{"formula": "tetragonal (P42/nmc) HfO2 co-doped with 6.25 at.% Y and 6.25 at.% Ta (cation basis)", "case": "coherent with the (001) plane of the polar phase at 0% biaxial strain, in its own most stable orientation, one SQS supercell (Hf28Y2Ta2O64)", "xc": "r²SCAN+rVV10", "remark": "the tetragonal cell is distorted, and is tetragonal only on average", "mean bond length of Y [Å]": 2.302, "effective coordination number of Hf": 6.4, "mean bond length of Ta [Å]": 1.958}